Al$_3$Ga$_3$N$_4$As$_2$ (space group Amm2, #38), pressurized to 5 GPa | DFT (r2SCAN) | theoretical VBM–CBM gap: 0.00 eV
w-BN (space group P63mc), +1% uniaxial strain along [0001] | GW (G0W0@PBE) | theoretical VBM–CBM gap: 6.69 eV; vs experiment: unstrained BN (h-BN, P63/mmc): band gap 6.1 eV
InGaCuO4 (space group R3m), -1% uniaxial strain along [0001] | DFT-PBEsol | theoretical VBM–CBM gap: 0.00 eV
CsLiPb2Cl6 (space group P4/mmm), at 3 GPa | DFT-PBEsol | theoretical VBM–CBM gap: 1.94 eV
Cr3MoN2 (space group Imm2) | DFT (LDA) | theoretical VBM–CBM gap: 0.00 eV
dilithium oxide (space group Fm$\bar{3}$m, #225), (111)-plane biaxial strain: -0.8% | HSE06@PBE | theoretical VBM–CBM gap: 6.68 eV; vs experiment: unstrained Li2O (Fm-3m): band gap 8.0 eV (single crystal)
monoclinic nickel diphosphide, (100)-plane biaxial strain: +0.8% | HSEsol (remark: doubtful: the k-points may have missed a band edge, or a crossing of bands) | theoretical VBM–CBM gap: 1.11 eV; vs experiment: unstrained NiP2 (monoclinic, C2/c): band gap 0.5 eV (polycrystal, thermal gap extrapolated to 0 K, resistivity vs temperature)
W$_4$Te$_3$S$_5$, 2D form | WC | theoretical VBM–CBM gap: 0.00 eV
NbMoS$_3$ (space group P2$_1$/m, #11), [001]–[010] shear strain: +2.25% | WC | theoretical VBM–CBM gap: 0.00 eV
ZnGaAlO4 (space group Imma) | DFT-PBEsol | theoretical VBM–CBM gap: 3.14 eV
Sn$_3$Si$_2$C$_3$ (space group Pm, #6), cell parameters taken from Ge$_3$Si$_2$C$_3$ | PBE+D3 | theoretical VBM–CBM gap: 0.00 eV
InVC2 (space group R3m), +1.5% biaxial strain in the (11-20) plane | rSCAN | theoretical VBM–CBM gap: 0.63 eV